First-principles data

* N_O defect in a-In-Ga-Zn-O with a cation ratio of In:Ga:Zn = 1:3:2, site: O, original bonds: O–Ga 1.82 Å, O–Ga 1.88 Å, O–Zn 1.94 Å: r2SCAN meta-GGA (remark: a learned potential made the glass; not checked against measurements, and a related check on crystals missed; a single hole may be bound too weakly; one site in one model) effective correlation energy U 0.44 eV
* O_i in a-In-Ga-O (In:Ga = 1:5), at a site where it rests at charge 0 as a peroxide ion, with O bonded to Ga at 1.96 Å, Ga at 1.98 Å, and O bonded to In at 2.06 Å, In at 2.26 Å: HISS (remark: a learned potential made the glass; not checked against measurements, and a related check on crystals missed; a single hole may be bound too weakly; one site in one model) effective correlation energy U -1.11 eV
* interstitial H near the interface of HfO2/SiO2 on Si(001), within the amorphous SiO2 layer, 0.2 Å from its boundary with the upper (001) face of Si (interface 1), q = +1: bound to 2 Si, q = -1: bound to 1 Si: r2SCAN meta-GGA (remark: one site in one model; its depth differs with its charge; the same calculation in HSE06 missed its lab check) effective Hubbard correlation energy U of the defect at charge 0 -0.06 eV
* O vacancy in the vicinity of the a-InGaZn4O7/a-Al2O3 interface, site with 2 Al and 1 In neighbors in amorphous Al2O3, 0.4 Å away from interface 2: HSE06 hybrid DFT (remark: one site in one model; a nearby site is lower; a lower state of another sort isn't counted; includes a wider rearrangement of the stack; not converged with the cell's size; an unsure charge correction; a lower structure may be missing; this method missed its lab check) effective Hubbard correlation energy U of the defect at charge +1 -1.70 eV